DFT results

Compound; Case; Theory; Excess of α over β electrons at an interatomic distance of 0.35 Å; Excess of α over β electrons at an interatomic distance of 0.5 Å; Excess of α over β electrons at an interatomic distance of 0.6 Å; Excess of α over β electrons at an interatomic distance of 0.7 Å; Excess of α over β electrons at an interatomic distance of 0.8 Å; Excess of α over β electrons at an interatomic distance of 0.9 Å
an isolated pair of neutral Nb and In atoms; lowest electronic state found, spin-unrestricted; scalar-relativistic r2SCAN; 4; 6; 2; 2; 2; 2